DFT results

crystal & theory & remark & dielectric constant (electronic part) & static dielectric constant \\
\hline
amorphous 43.2Ta$_2$O$_5$–16.8Nb$_2$O$_5$–24ZrO$_2$–16HfO$_2$ (mol%) & r2SCAN+rVV10 & a learned potential made the glass & 4.50 & 20.7 \\
amorphous 69ZrO$_2$–31MgO (mol%) & r2SCAN+rVV10 & a learned potential made the glass & 4.30 & 20.9 \\
a-As$_{49}$Se$_{51}$ & r2SCAN+rVV10 & a learned potential made the glass & 9.11 & 14.2 \\
amorphous 57ZnO–22SiO$_2$–21SnO$_2$ (mol%) & r2SCAN+rVV10 & a learned potential made the glass & 3.59 & 11.3 \\